DFT results

We ran TASK on the (0001) surface of Rh2In3 in P-3m1 (5.5 Å film) and found that its DOS within ~0.2 eV of E_F is 0.398 states/eV per atom.
When the (100) surface of SrAg3Ga intermetallic in I4mm, tetragonal (4.7 Å thick film) is calculated with MS-B86bl, the DOS within ~0.2 eV of E_F is 0.513 states/eV per atom.
When the (100) surface of β-WB (9.5 Å thick film) is calculated with LDA, the DOS within ~0.2 eV of E_F is 0.452 states/eV per atom.
We ran AM05 on the (100) surface of yttrium rhodium gallium silicide (YRh2GaSi) in P4/nmm, tetragonal (4.1 Å thick film) and found that its DOS within ~0.2 eV of E_F is 0.458 states/eV per atom.
We ran GGA-PBEsol on the (100) surface of TaPd intermetallic in P4/nmm, tetragonal (9.8 Å thick film) and found that its DOS within ~0.2 eV of E_F is 0.945 states/eV per atom.
We ran r2SCAN+SOC on Ti4CSb2 in I4/mmm and found that its DOS within ~0.2 eV of E_F is 0.884 states/eV per atom.
When MoIr3 intermetallic in P63/mmc, hexagonal is calculated with N12, the DOS within ~0.2 eV of E_F is 0.632 states/eV per atom.
We ran r2SCAN+rVV10 on the (11-20) surface of CoCu3Al6 in P3m1 (4.1 Å film) and found that its DOS within ~0.2 eV of E_F is 0.521 states/eV per atom.